First-principles data

HSE06 with spin-orbit coupling run on orthorhombic GeO [P212121] finished: ΔEg (smallest vertical gap minus band gap, HSE06 with SOC) = 0.03 eV, HSE06 band gap reduction due to spin-orbit coupling = 0.01 eV